{"formula": "F6LiNiSr", "sg": "No. 9", "xc": "r²SCAN+U", "remark": "the magnetic order is undecided", "magnetic moment [μB/atom]": 0.11}
{"formula": "spinel Cr4InLiO8", "xc": "r2SCAN", "magnetic moment [μB/atom]": 0.00}
{"formula": "Be4CrV", "sg": "No. 164", "xc": "r2SCAN", "magnetic moment [μB/atom]": 0.00}
{"formula": "Li2TiV2O6", "sg": "C2/m", "xc": "r²SCAN+U", "magnetic moment [μB/atom]": 0.00}
{"formula": "Pb2Te3Tl2", "sg": "No. 43", "xc": "r²SCAN+rVV10", "magnetic moment [μB/atom]": 0.00}
{"formula": "tetragonal Br5CsPb2", "sg": "No. 140", "xc": "r²SCAN+rVV10", "magnetic moment [μB/atom]": 0.00}
{"formula": "Cl6Cu2Tc", "sg": "No. 148", "xc": "r²SCAN+rVV10", "magnetic moment [μB/atom]": 0.00}
{"formula": "AlBeRh", "sg": "No. 129", "xc": "r2SCAN", "magnetic moment [μB/atom]": 0.00}
{"formula": "Cs2SiS3", "sg": "C2/m", "xc": "r²SCAN+rVV10", "magnetic moment [μB/atom]": 0.00}
{"formula": "LaRuSi3", "sg": "I4mm", "xc": "PBE", "magnetic moment [μB/atom]": 0.00}
{"formula": "magnesium indium telluride", "sg": "No. 82", "xc": "r2SCAN", "magnetic moment [μB/atom]": 0.00}
{"formula": "BaCuFSe", "sg": "No. 129", "xc": "r2SCAN", "magnetic moment [μB/atom]": 0.00}